Q: What does r2SCAN on HSE06 geometries give for a defect pair of Ti replacing Zr and Si replacing Zr (Ti(Zr)–Si(Zr)) in monoclinic zirconia (charge +1, spin 1/2, about C1 symmetry, nucleus: O with 1 Si at 1.67 Å and 2 Zr at 2.46 to 2.64 Å, 2.14 Å from the atom with the most spin) (remark: a lower, rearranged state exists; in a test radical the isotropic part was over 25% off the all-electron value)?
A: The ¹⁷O hyperfine coupling (Axx + Ayy + Azz)/3 is -89.7 MHz and the anisotropic part b of the ¹⁷O hyperfine interaction (A∥ = a_iso + 2b) is -65.7 MHz.

Q: What does PBEsol on HSE06 geometries give for a defect pair of Mg replacing Hf and C replacing O (Mg(Hf)–C(O)) in m-hafnium oxide (charge +1, spin 1/2, on the O site with 3 Hf at a mean 2.08 Å, about C1 symmetry, nucleus: O with 3 Hf at 2.08 to 2.23 Å and 1 Mg at 2.10 Å, 3.12 Å from the atom with the most spin)?
A: The ¹⁷O hyperfine coupling (Axx + Ayy + Azz)/3 is -13.9 MHz, the anisotropic part b of the ¹⁷O hyperfine interaction (A∥ = a_iso + 2b) is -3.42 MHz, the CQ(¹⁷O) is 1.35 MHz and the spin-up minus spin-down electron count in the atom's Voronoi cell is 0.027 electrons.

Task: estimate the r2SCAN on HSE06 geometries result for a defect pair of W replacing Hf and La replacing Hf (W(Hf)–La(Hf)) in HZO (Pc, monoclinic) (polar orthorhombic phase, Hf and Zr in alternate (001) planes, charge -1, spin 1, about C1 symmetry, nucleus: O with 1 W at 2.07 Å, 1 Hf at 2.14 Å and 1 Zr at 2.15 Å, 2.07 Å from the atom with the most spin) (remark: in a test radical the isotropic part was over 25% off the all-electron value).
Answer: ¹⁷O hyperfine coupling (Axx + Ayy + Azz)/3 -1.99 MHz and anisotropic part b of the ¹⁷O hyperfine interaction (A∥ = a_iso + 2b) 1.74 MHz

Task: estimate the PBEsol on HSE06 geometries result for Al on Si's site next to Al on Si's site in ZrSiO4 (I41/amd) (charge -1, spin 1/2, about Cs symmetry, nucleus: O with 1 Al at 1.81 Å and 2 Zr at 2.22 to 2.34 Å, with the most spin) (remark: this charge is never the stable one).
Answer: ¹⁷O hyperfine coupling (Axx + Ayy + Azz)/3 -17.1 MHz, anisotropic part b of the ¹⁷O hyperfine interaction (A∥ = a_iso + 2b) -68.4 MHz, CQ(¹⁷O) -6.66 MHz and spin-up minus spin-down electron count in the atom's Voronoi cell 0.470 electrons

Q: What does PBEsol on HSE06 geometries give for Be on Ga's site next to Li on Ga's site in beta-Ga2O3 (C2/m) (charge 0, spin 1/2, on the Ga site with 4 O at a mean 1.84 Å and the Ga site with 4 O at a mean 1.84 Å, about C1 symmetry, nucleus: O with 1 Be at 1.65 Å and 2 Ga at 1.86 to 2.06 Å, 2.32 Å from the atom with the most spin)?
A: The ¹⁷O hyperfine coupling (Axx + Ayy + Azz)/3 is -46.1 MHz, the anisotropic part b of the ¹⁷O hyperfine interaction (A∥ = a_iso + 2b) is -54.3 MHz, the CQ(¹⁷O) is 1.69 MHz and the spin-up minus spin-down electron count in the atom's Voronoi cell is 0.339 electrons.

Task: estimate the PBEsol on HSE06 geometries result for a defect pair of a Cu interstitial defect and Ge replacing Si (Cu(i)–Ge(Si)) in α-quartz silica (P3221, trigonal) (charge 0, spin 1/2, about C1 symmetry, nucleus: O with 1 Si at 1.60 Å and 1 Ge at 1.77 Å, 3.44 Å from the atom with the most spin) (remark: this charge is never the stable one).
Answer: ¹⁷O hyperfine coupling (Axx + Ayy + Azz)/3 -26.2 MHz, anisotropic part b of the ¹⁷O hyperfine interaction (A∥ = a_iso + 2b) -6.52 MHz, CQ(¹⁷O) -5.80 MHz and spin-up minus spin-down electron count in the atom's Voronoi cell 0.040 electrons

Q: What does r2SCAN on HSE06 geometries give for a defect pair of Zn replacing Al and Zn replacing Al (Zn(Al)–Zn(Al)) in alpha-alumina (charge -1, spin 1/2, about C1 symmetry, nucleus: O with 3 Al at 1.83 to 1.96 Å and 1 Zn at 2.14 Å, 2.48 Å from the atom with the most spin) (remark: HSE06, which gave the structure, may spread the hole too far; in a test radical the isotropic part was over 25% off the all-electron value)?
A: The ¹⁷O hyperfine coupling (Axx + Ayy + Azz)/3 is -23.8 MHz and the anisotropic part b of the ¹⁷O hyperfine interaction (A∥ = a_iso + 2b) is -20.7 MHz.

Q: What does DD-PBE0 on HSE06 geometries give for B on Mg's site next to F on O's site in MgO (Fm-3m) (charge +1, spin 1/2, about Cs symmetry, nucleus: O with 1 B at 1.53 Å and 5 Mg at 2.09 to 2.40 Å, 1.53 Å from the atom with the most spin, mean of 2 alike)?
A: The ¹⁷O hyperfine coupling (Axx + Ayy + Azz)/3 is -68.3 MHz, the anisotropic part b of the ¹⁷O hyperfine interaction (A∥ = a_iso + 2b) is -7.61 MHz, the CQ(¹⁷O) is -4.26 MHz and the spin-up minus spin-down electron count in the atom's Voronoi cell is 0.053 electrons.

Task: estimate the DD-PBE0 on HSE06 geometries result for a defect pair of Sn replacing Zn and Ag replacing Zn (Sn(Zn)–Ag(Zn)) in zinc oxide (charge +2, spin 1/2, about C1 symmetry, nucleus: O with 2 Zn at 1.95 to 1.99 Å, 1 Ag at 2.08 Å and 1 Sn at 2.15 Å, 2.08 Å from the atom with the most spin).
Answer: ¹⁷O hyperfine coupling (Axx + Ayy + Azz)/3 -13.9 MHz, anisotropic part b of the ¹⁷O hyperfine interaction (A∥ = a_iso + 2b) -14.4 MHz, CQ(¹⁷O) -0.73 MHz and spin-up minus spin-down electron count in the atom's Voronoi cell 0.084 electrons

Task: estimate the DD-PBE0 on HSE06 geometries result for Rh replacing Ge (Rh(Ge)) in argutite (germanium dioxide) (charge 0, spin 1/2, about D2h symmetry, nucleus: O with 3 Ge at 1.87 to 1.92 Å, 3.46 Å from the atom with the most spin, mean of 4 alike).
Answer: ¹⁷O hyperfine coupling (Axx + Ayy + Azz)/3 0.92 MHz, anisotropic part b of the ¹⁷O hyperfine interaction (A∥ = a_iso + 2b) 0.27 MHz, CQ(¹⁷O) 7.96 MHz and spin-up minus spin-down electron count in the atom's Voronoi cell 0.001 electrons